{"formula": "intermetallic Rh₃Zn₅", "sg": "Cmmm", "xc": "r²SCAN+rVV10", "formation energy per atom [eV atom⁻¹]": -0.43}
{"formula": "Ag₃SbS₃ (silver thioantimonite)", "sg": "R3", "measured": "Ag3SbS3 (R3c): formation enthalpy -141 kJ/mol, or -0.209 eV/atom (298 K, EMF)", "xc": "r²SCAN+rVV10", "formation energy per atom [eV atom⁻¹]": -0.01}
{"formula": "intermetallic YMg₂Ni₉", "sg": "R3̄m", "xc": "r²SCAN", "formation energy per atom [eV atom⁻¹]": -0.23}
{"formula": "Na₂AgSbI₆", "sg": "R3", "xc": "r²SCAN", "formation energy per atom [eV atom⁻¹]": -0.78}
{"formula": "BaCoGeO₄", "sg": "Cc", "xc": "r²SCAN+U", "formation energy per atom [eV atom⁻¹]": -2.19}
{"formula": "CeIrSi2", "sg": "Cmcm", "xc": "PBE", "formation energy per atom [eV atom⁻¹]": -0.94}
{"formula": "BaTiS3", "sg": "P63mc", "xc": "HSEsol", "formation energy per atom [eV atom⁻¹]": -1.90}
{"formula": "sodium lithium lead oxide (Na₂Li₂PbO₄)", "sg": "C2/m", "xc": "r²SCAN", "formation energy per atom [eV atom⁻¹]": -1.63}
{"formula": "Sc₂CSe", "sg": "P6₃/mmc", "xc": "r²SCAN+rVV10", "formation energy per atom [eV atom⁻¹]": -1.42}
{"formula": "CoRuBr6", "sg": "C2", "xc": "r²SCAN+U+rVV10", "formation energy per atom [eV atom⁻¹]": -0.48}
{"formula": "Cs₂SeCl₆ (cesium hexachloroselenate)", "sg": "Fm3̄m", "xc": "r²SCAN+rVV10", "formation energy per atom [eV atom⁻¹]": -1.45}
{"formula": "CoICl", "sg": "I2₁2₁2₁", "xc": "r²SCAN+U", "formation energy per atom [eV atom⁻¹]": -0.67}
{"formula": "rubidium silver tantalum sulfide (Rb₂AgTaS₄)", "sg": "I4̄", "xc": "HSEsol", "formation energy per atom [eV atom⁻¹]": -1.08}
{"formula": "potassium magnesium aluminum fluoride (KMgAlF₆)", "sg": "F4̄3m", "xc": "PBE", "formation energy per atom [eV atom⁻¹]": -3.38}
{"formula": "potassium barium magnesium antimonide (K₂BaMgSb₂)", "sg": "Pmc2₁", "xc": "HSE06", "formation energy per atom [eV atom⁻¹]": -0.81}
{"formula": "PbSn5O6", "sg": "P4mm", "xc": "HSE06", "formation energy per atom [eV atom⁻¹]": -1.18}
{"formula": "plumboselite (Pb₃O₂(SeO₃))", "sg": "Cmc2₁", "xc": "r²SCAN+rVV10", "formation energy per atom [eV atom⁻¹]": -1.21}
{"formula": "BaCu₂SiSe₄", "sg": "Ama2", "xc": "PBE", "formation energy per atom [eV atom⁻¹]": -0.79}
{"formula": "tantalum rhodium boride (Ta₂Rh₆B)", "sg": "Fm3̄m", "xc": "r²SCAN", "formation energy per atom [eV atom⁻¹]": -0.63}
{"formula": "yttrium platinum boride (YPt₃B)", "sg": "P4mm", "xc": "r²SCAN", "formation energy per atom [eV atom⁻¹]": -1.01}
{"formula": "intermetallic MgZrCu₂", "sg": "Fm3̄m", "xc": "r²SCAN", "formation energy per atom [eV atom⁻¹]": -0.18}
{"formula": "calcium aluminum antimonide (Ca₃AlSb₃)", "sg": "Pnma", "xc": "r²SCAN+rVV10", "formation energy per atom [eV atom⁻¹]": -1.02}
{"formula": "RbClO4", "sg": "F-43m", "measured": "RbClO4 (Pnma): formation enthalpy -437.19 kJ/mol, or -0.7552 eV/atom (298 K)", "xc": "PBE", "formation energy per atom [eV atom⁻¹]": -0.57}
{"formula": "HgS (mercuric sulfide)", "sg": "Pa3̄", "measured": "HgS (α (cinnabar), P3121): formation enthalpy -58.2 kJ/mol, or -0.302 eV/atom (298 K)", "xc": "PBE", "formation energy per atom [eV atom⁻¹]": -0.06}
{"formula": "CuTiSbTe₂", "sg": "P3̄m1", "xc": "r²SCAN+D4", "formation energy per atom [eV atom⁻¹]": -0.39}
{"formula": "CaCO3", "sg": "P3221", "measured": "CaCO3 (trigonal, R-3c): formation enthalpy -1207 kJ/mol, or -2.502 eV/atom", "xc": "r²SCAN", "formation energy per atom [eV atom⁻¹]": -2.42}
{"formula": "lithium thallium oxide (Li₃TlO₂)", "sg": "R3̄m", "xc": "r²SCANh", "formation energy per atom [eV atom⁻¹]": -1.64}
{"formula": "MnRe₂O₈ (manganese(II) perrhenate)", "sg": "P3̄m1", "xc": "r²SCAN", "formation energy per atom [eV atom⁻¹]": -1.85}
{"formula": "lanthanum cadmium antimonide (La₂CdSb₄)", "sg": "P4̄m2", "xc": "r²SCAN", "formation energy per atom [eV atom⁻¹]": -0.93}
{"formula": "ordered Na₀.₅Li₀.₅O₂", "sg": "C2", "xc": "r²SCAN", "formation energy per atom [eV atom⁻¹]": -0.88}
{"formula": "iridium nickel silicide (Ir₂NiSi)", "sg": "Pnma", "xc": "PBE", "formation energy per atom [eV atom⁻¹]": -0.40}
{"formula": "Fe₂SbO₆", "sg": "Cm", "xc": "r²SCAN", "formation energy per atom [eV atom⁻¹]": -1.51}